Calculated properties

Formula; Space group; Case; Theory; ⟨ε⊥⟩ [%]
Al5N2P2As; R3m; -1% uniaxial strain along [1-100]; r2SCAN meta-GGA; 0.279